Computed values

Q: What does r2SCAN+rVV10 give for the reaction Ge-H* + MoF6 → Ge-F* + MoHF5 on Si0.5Ge0.5(100)-(2×1), with one H on each dimer atom (1.22 nm² cell) (remark: one random arrangement of the alloy)?
A: The final-state (FS) bond length of the new Ge–F bond is 1.76 Å.